DFT results

formula  space group  case  method  remark  result
Cd6HgTe7  R3m  -  WC  doubtful: it includes the strain energy of another functional's geometry  ΔH_f -0.22 eV atom⁻¹
Au₆CuAl₂  C2/m, No. 12  -  r2SCAN  doubtful  unit cell dimension c 7.665 Å
AgPt₄Zn₃  I4/mmm, No. 139  using the MgPt₄Zn₃ cell parameters  LDA  -  density of electronic states g(E) within roughly 0.2 eV on either side of the Fermi level 0.262 states/eV per atom
CsPo  P6₃/mmc, No. 194  -  HSE06  doubtful: it includes the strain energy of another functional's geometry  relative energy vs. the Pbam polymorph 2.210 meV atom⁻¹
Cu2NiSn  P4/mmm  -  r2SCAN  -  unit-cell edge length a 3.702 Å; unit cell dimension c 3.923 Å; crystallographic density D_x 9.406 g/cm³; avg. NN distance r_NN 2.617 Å; smallest first-neighbour distance of nickel 2.617 Å; distance from nickel to the furthest atom in its first coordination sphere 2.697 Å
CsCrTe₂  R3m, No. 160  -1% equibiaxial strain in (0001)  PBEsol  doubtful  average electron effective mass 0.33 m_e
SnMg₂F₆  P-62m, No. 189  uniaxially strained by -1% along [0001]  PBEsol  without LO-TO splitting  highest Γ-point phonon frequency 458 cm⁻¹
Ag₆Cu  R-3, No. 148  -  EAM (force field)  -  B_0 113 GPa